First-principles data

BaUHfS6 (P-31c); r2SCAN+rVV10 shifted to the HSE06 gap; refractive index at long wavelengths: 2.49; electronic permittivity: 6.22; refractive index at 589 nm: 2.77; birefringence at long wavelengths: 0.182; birefringence at 589 nm: 0.265; onset of direct absorption at 1 per μm: 2.47 eV
Mg2CdO3 (P-3m1); r2SCAN shifted to the HSE06 gap; refractive index at long wavelengths: 1.89; electronic permittivity: 3.58; refractive index at 589 nm: 1.93; birefringence at long wavelengths: 0.065; birefringence at 589 nm: 0.075; Abbe number: 29
Ba13Sn8Si6As22 (I-42m); r2SCAN+rVV10 shifted to the HSE06 gap; refractive index at long wavelengths: 3.31; electronic permittivity: 11.0; refractive index at 589 nm: 4.20; birefringence at long wavelengths: 0.103; birefringence at 589 nm: 0.172; onset of direct absorption at 1 per μm: 1.41 eV
SrS2 (C2/c); r2SCAN+rVV10 shifted to the HSE06 gap; refractive index at long wavelengths: 2.23; electronic permittivity: 4.97; refractive index at 589 nm: 2.35; birefringence at long wavelengths: 0.510; birefringence at 589 nm: 0.638; onset of direct absorption at 1 per μm: 3.02 eV
Al2SnSe4 (I4/m); r2SCAN+rVV10 shifted to the HSE06 gap; refractive index at long wavelengths: 2.77; electronic permittivity: 7.70; refractive index at 589 nm: 2.89; birefringence at long wavelengths: 0.278; birefringence at 589 nm: 0.046; onset of direct absorption at 1 per μm: 1.52 eV
chalcostibite copper antimony disulfide; r2SCAN+rVV10 shifted to the HSE06 gap; refractive index at long wavelengths: 3.35; electronic permittivity: 11.2; refractive index at 589 nm: 4.05; birefringence at long wavelengths: 0.137; birefringence at 589 nm: 0.211; onset of direct absorption at 1 per μm: 1.73 eV
CaSn4Se6 (P1); r2SCAN+rVV10 shifted to the HSE06 gap; refractive index at long wavelengths: 3.64; electronic permittivity: 13.3; refractive index at 589 nm: 3.53; birefringence at long wavelengths: 0.368; birefringence at 589 nm: 0.992; onset of direct absorption at 1 per μm: 1.23 eV
SrPdF6 (R-3); r2SCAN shifted to the HSE06 gap; refractive index at long wavelengths: 1.76; electronic permittivity: 3.08; refractive index at 589 nm: 1.79; birefringence at long wavelengths: 0.098; birefringence at 589 nm: 0.107; Abbe number: 29